{"compound": "S at the Σ19 (116)[1-10] symmetric tilt grain boundary in bcc Mo", "system": "one solute atom per 0.61 nm²", "method": "GGA-PBEsol", "remark": "only its sign in r2SCAN was checked against measurements", "change in Griffith work of interfacial separation per solute atom (Rice-Wang, negative if embrittling), solute kept at the site where cleavage finds it [eV]": -1.03}